Task: estimate the DFT-r2SCAN result for As₂Ca₄HI (R3̄m, No. 166).
Answer: mean electron mass 0.58 m_e

Q: What does N12 give for Ga₃S₄Te₄Tl (P1, No. 1) (remark: doubtful: the gap is so narrow that the bands may be inverted)?
A: The mean electron mass is 0.32 m_e.